Calculated properties

crystal	space group	system	theory	result
AgInC4N4	P-43m	at 3 GPa	DFT-LDA	lowest q = 0 optical phonon frequency ν$_{opt}$ (minus sign if imaginary) -74.72 1/cm; orientationally averaged electronic relative permittivity ε$_r$,∞ 2.539; polarization-averaged long-wavelength refractive index 1.593; optical anisotropy Δn (n$_e$ − n$_o$) 0.000
BiIn$_2$SbO$_8$	Immm, orthorhombic	-	GGA-PBEsol	lowest q = 0 optical phonon frequency ν$_{opt}$ (minus sign if imaginary) 67.00 1/cm
Mg2PN3	Cmc21	-	GGA-PBEsol	lowest q = 0 optical phonon frequency ν$_{opt}$ (minus sign if imaginary) 231.6 1/cm; average lattice thermal conductivity at 300 K 25.39 W/(m·K); mean κ$_{lat}$ of the monoisotopic crystal at T = 300 K 26.02 W/(m·K)
HgAg$_2$SiS$_2$Se$_2$	C2, monoclinic	-	GGA-PBEsol	lowest q = 0 optical phonon frequency ν$_{opt}$ (minus sign if imaginary) 22.57 1/cm